{"compound": "half-Heusler LiZnAs", "space_group": "F-43m", "method": "CHGNet 0.3.0 (machine-learned potential)", "lowest Γ-point phonon frequency excluding acoustic modes (imaginary reported as negative) [cm^-1]": 52.87}
{"compound": "HfO₈Zr₃", "space_group": "P4̄m2, No. 115", "system": "-4.5% biaxial strain in the (001) plane, other dimensions held", "method": "AM05", "calculated E_gap [eV]": 4.2}
{"compound": "CoAg2Al", "space_group": "P3m1", "system": "-0.75% uniaxial strain along [11-20]", "method": "DFT (PBEsol)", "remark": "doubtful", "maximum spin magnetic moment on a single atom [μ_B]": 1.122}
{"compound": "Au₃Pd", "space_group": "I4/mmm, No. 139", "method": "DFT (r2SCAN)", "lattice parameter along the a axis [angstrom]": 4.127, "c lattice constant [angstrom]": 7.926, "crystal density [g/cm3]": 17.16, "mean nearest-neighbor separation [angstrom]": 2.861, "shortest Pd nearest-neighbour distance [angstrom]": 2.861, "longest Pd–X distance (X = first-shell neighbor) [angstrom]": 2.918}
{"compound": "NaVO2", "space_group": "R-3m", "method": "hybrid DFT (HSE06)", "remark": "not the ground state", "magnetization M [Bohr magnetons per atom]": 0.5}
{"compound": "GeHf₂SiTe₂", "space_group": "P4̄m2, No. 115", "method": "PET-MAD-S 1.6 (machine-learned potential)", "remark": "doubtful: it relaxed to a cell whose proportions differ from the given one's by over 8%", "formation enthalpy [eV per atom]": -0.8}
{"compound": "Al₂O₆SnSr", "space_group": "R32, No. 155", "system": "at 12 GPa", "method": "rigid-ion Morse (force field)", "V/N [Å3/atom]": 10}
{"compound": "AgLuSeTe", "space_group": "R3m, No. 160", "method": "RPBE", "harmonic mean of the directional hole effective masses [m_0]": 0.232}
{"compound": "BaNi₂P₂", "space_group": "I4/mmm, No. 139", "system": "+2% biaxial strain in the (001) plane", "method": "DFT (PBE)", "V/N [Å3/atom]": 19}
{"compound": "WMoS4", "space_group": "P-6m2", "method": "rev-vdW-DF2", "V/N [Å3/atom]": 18}
{"compound": "AsBr₂Pb₂Rb", "space_group": "P6̄m2, No. 187", "method": "PET-OMat-S (machine-learned potential)", "formation enthalpy [eV per atom]": -0.9}
{"compound": "AgLuO₁₂V₄", "space_group": "P1̄, No. 2", "system": "+1% biaxial strain in the (001) plane", "method": "MACE-MPA-0 (machine-learned potential)", "strain-induced change in total energy [meV atom⁻¹]": 1.010, "average in-plane stress (tensile positive) [GPa]": 1.013}